Simulation summary

orthorhombic NbPd2 in Immm, manganese at the palladium position, doped with 10% manganese / PBEsol / lattice constant a: 2.777 Å / lattice constant b: 3.929 Å / lattice constant c: 8.357 Å / mean distance from the doped site to its 12 nearest neighbours: 2.764 Å / change in volume per atom: -0.403 %
calcite-type InBO3 / PBEsol / hole mass (harmonic mean over directions): 1.556 m_e
rhombohedral Co3Ag2PdSb6 in R-3 / PET-OMat-S (machine-learned potential) / bulk modulus: 91 GPa
Cu3Au-type MgPt3 (311) surface, 10.6 Å thick / r²SCAN+D3(BJ)+SOC (remark: doubtful: it includes the strain energy of another functional's geometry) / surface energy: 2.46 J/m²
monoclinic Sr2Mg2AgAu3Zn2 in C2 / PBEsol / density: 8.034 g/cm³ / mean distance to the nearest neighbour: 2.741 Å / lattice constant a: 5.952 Å / lattice constant b: 12.30 Å / lattice constant c: 5.963 Å / β of the conventional cell: 94.28 °
tetragonal YTi2Rh2 in I4/mmm / HSE12 / density of states within about 0.4 eV of the Fermi level: 0.673 states/eV per atom
cubic Pd3In7 in Im-3m, tin at the indium position (4-fold site), site fraction 1/28 / r2SCAN / lattice constant a: 9.514 Å / mean distance from the doped site to its 4 nearest neighbours: 2.761 Å / change in volume per atom: 0.074 %
Rb2MnCu2Te4 in C2/m, (110) surface, 7.6 Å film / PBEsol / density of states within about 0.2 eV of the Fermi level: 0.251 states/eV per atom / spin polarisation near the Fermi level: 65.97 % / largest spin moment on one atom: 3.167 μB
hexagonal Ta6Ga5 in P6_3/mmc, aluminum at the gallium position (next to 8 Ta), site fraction 1/20 / PET-OMAD-S (machine-learned potential) / substitution energy: 0.21 eV
cubic PuPt2 in Fd-3m, neutral missing platinum atom, 24-atom supercell, Pt-rich conditions / r2SCAN (remark: doubtful: it includes the strain energy of another functional's geometry) / formation energy: 1.28 eV
hexagonal Cu3P, tin at the phosphorus position, site fraction 1/6 / PBEsol / substitution energy: 0.97 eV
orthorhombic ZrSnS4 in Pmn2_1, free-standing 2D crystal, thickness of 2 layers / rev-vdW-DF2 / computed band gap: 0.20 eV
monoclinic VPt3Se8 in P2/m, neutral selenium-on-platinum antisite (site 2 of 3), supercell size: 24 atoms / rVV10 / mean outward shift of the defect site's first shell of neighbours: 0.142 Å / largest shift of a host atom: 0.199 Å
monoclinic K2IrO4 (001) surface in C2/m, 11.6 Å thick / BEEF-vdW / density of states within about 0.2 eV of the Fermi level: 0.567 states/eV per atom / spin polarisation near the Fermi level: 97.60 % / largest spin moment on one atom: 0.480 μB
trigonal Cs2BiF6 (10-10) surface in P-3m1, 11.2 Å thick / r²SCAN+SOC / work function: 5.08 eV
ScAlO3 perovskite in Pnma / HSE06 / computed widest gap near the Fermi level: 6.575 eV / computed gap between filled and empty levels: 6.575 eV
tetragonal SrCu2AsSb in P4/nmm / r2SCAN / density of states within about 0.4 eV of the Fermi level: 0.341 states/eV per atom
triclinic Cs3Te2Se2 (110) surface in P-1, 13.1 Å thick / PBEsol / density of states within about 0.2 eV of the Fermi level: 0.277 states/eV per atom
triclinic InGa4AlAs3N3 in P1 / PET-MAD-S 1.6 (machine-learned potential) / shear modulus (Hill average): 56.15 GPa / Young's modulus (Hill average): 143.1 GPa / highest zone-centre vibration of the computed cell: 683.6 cm⁻¹ / energy of mixing from InGa4AlN6 and InGa4AlAs6 in the P3 structure: 223.2 meV/atom / Poisson's ratio (Hill average): 0.274 / Vickers hardness (empirical estimate): 8.478 GPa
hexagonal La3MnGaS7 in P6_3 / PBEsol (remark: not the ground state) / largest spin moment on one atom: 4.177 μB
tetragonal Zr4FeNi in I422, lithium at the nickel position, site fraction 1/4 / PBEsol / density of states within about 0.4 eV of the Fermi level: 1.257 states/eV per atom
tetragonal TiNbSe in P4/nmm / rVV10 / volume: 19.2 Å³ per atom
PtCu2, (001) film, about 11 Å thick, with Ag for the outermost Cu / MS1 / work function: 5.03 eV
YFe4Ge2, (100) film, about 7 Å thick, with Sn for the outermost Ge / r2SCAN (remark: doubtful) / work function: 4.55 eV
MgHg2Zn3Te6 in P3m1, Cd substituting for Hg (site 2 of 2), 1 in 8 / r2SCAN / substitution energy: -0.75 eV
tetragonal Hf2Si in I4/mcm, tin at the silicon position, site fraction 1/8 / PET-OMat-S (machine-learned potential) / substitution energy: 1.62 eV
Ba3Rh2BiO9 in P-3m1, neutral Bi interstitial, 30-atom cell / PBEsol (remark: doubtful: the moment doesn't fit the electron count, so bands are partly filled on this k-mesh) / net spin moment of the cell: 2.866 μB / largest spin moment on one atom: 0.713 μB
monoclinic In4Ga2P5As in Pm, neutral gallium-on-indium antisite (site 2 of 4), supercell size: 24 atoms / HSE06 / computed widest gap near the Fermi level: 1.244 eV / computed gap between filled and empty levels: 1.244 eV
trigonal Hf4ZrSe6Te4 in P3m1, neutral missing tellurium atom (site 3 of 4), 45-atom simulation cell, with respect to the elemental phases / HSE06+D3(BJ) (remark: doubtful: it includes the strain energy of another functional's geometry) / formation energy: 3.18 eV
triclinic Hf3ZrTi2N6 in P1, neutral missing hafnium atom (site 2 of 3), 36-atom simulation cell, with respect to the elemental phases / HSE06 (remark: doubtful: it includes the strain energy of another functional's geometry) / formation energy: 1.74 eV
monoclinic Y6Rh5Ga in C2/m / HISS / density of states within about 0.4 eV of the Fermi level: 0.408 states/eV per atom
trigonal Mg2HgZnS4 (11-20) surface in P3m1, 9.9 Å thick / r2SCAN / surface energy: 0.47 J/m²